Q: What does PBE give for ZrNi in No. 187 (under an applied pressure of 7.5 GPa) (remark: doubtful: it includes the strain energy of another functional's geometry)?
A: The H − H(P4/nmm) is 176.5 meV atom⁻¹.